Calculated properties

Crystal, Space group, Case, Method, Remark, Result
gas-phase bond fission of TiF2Cl2 yielding TiF2Cl + Cl, -, -, r2SCAN-D4//ωB97X-D3(BJ), not checked against measurements, bond dissociation energy at 0 K 4.28 eV
amorphous form of InGaZnO4, -, "O atom (neighbours Ga at 1.90 Å (which has 4 O), In at 2.12 Å (5 O), In at 2.30 Å (5 O), In at 2.59 Å (6 O); 3.93 Å from the defect) at an O vacancy (charge +2; the missing O was bonded to 1 In, 1 Ga and 1 Zn; nearest metals In at 2.2 Å, Ga at 2.4 Å, Zn at 2.7 Å, Zn at 2.8 Å and In at 3.2 Å), broadened by 1 eV, energy scale aligned to the experimental peak of ZnO", LAK with a full core hole on r2SCAN geometries, such values missed their lab check; a learned potential made the glass, onset of the O K-edge absorption (where the cross-section reaches 0.25 Mb) 531.91 eV; centroid of the O K-edge absorption (over 528 to 548 eV) 537.98 eV; peak energy of the O K-edge absorption (1st of 2 peaks) 533.4 eV; peak energy of the O K-edge absorption (2nd of 2 peaks) 535.8 eV
the gas-phase dissociation Mo(CO)2(CNMe) → Mo(CO)2 + CNMe, -, CNMe: methyl isocyanide, r2SCAN-D4//ωB97X-D3(BJ), not checked against measurements; a ground state's spin is unsure, bond dissociation energy at 0 K 2.69 eV
gaseous NbF5(OH2), -, name: aquapentafluoroniobium, ωB97X-D3(BJ), -, Hirshfeld charge on the Nb atom 1.05 e; least positive Hirshfeld charge on one F atom -0.28 e; most positive Hirshfeld charge on one F atom -0.22 e; Hirshfeld charge on the aqua ligand 0.23 e
C1 Ga1 Y3, "Pm-3m, cubic", r²SCAN geometry, r2SCAN+SOC, "its Fermi surface is small, so slight doping could change this greatly", product ρλ of resistivity and mean free path (constant mean free path) 305 ×10⁻¹⁶ Ω m²
ScF3(100) at its fivefold site, -, "reaction Sc(acac)2* + F* → Sc vacancy + ScF(acac)2(g) at a top Sc atom (originally bonded to 5 F), 1.62 nm² cell", HSE06-D3(BJ)//r2SCAN+rVV10, not checked against measurements; a state may be metastable; crowded by its periodic images; the vacancy's form may be peculiar to r2SCAN+rVV10, desorption energy of the etch product 4.99 eV
decomposition of adsorbed SiI3OC(CH3)(CHC(CH3)(O)) to adsorbed SiI2OC(CH3)(CHC(CH3)(O)) and an adsorbed iodine atom on the silicon-terminated (011) surface of RhSi in the MnP structure (indexed with b < a < c), -, -, harmonic transition-state theory on r2SCAN+rVV10//rev-vdW-DF2, the same calculation in rev-vdW-DF2 missed its lab check on barriers, "log10 of the backward rate constant in s⁻¹ (300 °C, per site at unit coverages) -7.3; log10 of the reaction probability per collision from the gas (300 °C) 0.0"
SiO2 on Si(001) (model 3), -, "Si atom (bonded to 1 N at 1.82 Å and 3 Si at 2.37 to 2.42 Å; bonded to the added N; 2.0 Å into the Si from the interface) at a Si dangling bond (backed by three Si, a centre of the Pb family) with N in place of the Si (charge 0; 1.1 Å into the Si from the interface) in a stack", PBEsol ΔSCF on HSE06 geometries, atoms' shifts narrowly missed their lab check; one small model of the interface; the frozen core made Si's shifts 12% too large in test molecules, core-level Si 2p binding-energy shift (relative to the mean line inside the Si without the defect) 0.72 eV; initial-state part of the Si 2p shift (relative to the mean line inside the Si without the defect) 0.55 eV; final-state (screening) part of the Si 2p shift (relative to the mean line inside the Si without the defect) 0.17 eV